Calculated properties

- aluminum vanadium molybdenum oxide (AlVMoO7) (Pnma, No. 62): r²SCAN+U K0 88 GPa
- CdZn3Se4 (P-43m): r2SCAN K0 61 GPa
- Ni5Ge (Cmmm): r2SCAN K0 210 GPa
- Sr2ScF7 (P21/c): r2SCAN K0 77 GPa
- HgAl4As4S (R3m, No. 160): r2SCAN K0 72 GPa
- titanium tin oxide (Ti3SnO8) (P2, No. 3): r2SCAN K0 217 GPa
- yttrium aluminum telluride (Y5AlTe4) (I4/m, No. 87): r²SCAN+rVV10 K0 62 GPa
- CdSiN2 (Pna21, No. 33): r2SCAN K0 190 GPa
- tungsten manganese boride (WMn3B4) (Pmm2, No. 25): r2SCAN K0 263 GPa
- Ag2GeTe2Se (Imm2, No. 44): r²SCAN+rVV10 K0 50 GPa
- stannite CuZn2GaSe4 (I-42m, No. 121): r²SCAN+rVV10 K0 70 GPa
- scandium cobalt antimonide (Sc6CoSb2) (P-62m, No. 189): r²SCAN+rVV10 K0 80 GPa
- strontium bismuth oxide (Sr7Bi3O2) (I4/mmm, No. 139): r2SCAN K0 37 GPa
- Pb-Sn compound PbSn3 (P-4m2, No. 115): r²SCAN+rVV10 K0 41 GPa
- barium copper phosphide (Ba2Cu6P5) (I4/mmm, No. 139): r²SCAN+rVV10 K0 82 GPa
- strontium gallium oxide (Sr5Ga6O14) (P21/c, No. 14): r2SCAN K0 97 GPa